Calculated properties

The (Si_In + V_O) complex in cubic In2O3 (charge +3, C1 symmetry, atom: the defect's Si, with 4 O as neighbours) was studied in r2SCAN, where its largest principal self-force constant with all other atoms frozen equals 40.0 eV/Å², its on-site force constant along the intermediate principal axis (all other atoms fixed) equals 36.7 eV/Å² and its on-site IFC (softest axis, other atoms fixed) equals 26.9 eV/Å².
Within RPBE//rev-vdW-DF2, the reaction HCOOH* → HCO* + OH* on Ru(10-15) precovered with 1.8 PhEt per nm² (1.69 nm² cell, PhEt: ethylbenzene) (remark: the clean surface's cell may differ in width) is found to have a transition-state energy relative to that on the clean surface, both referenced to the gas phase of 0.33 eV.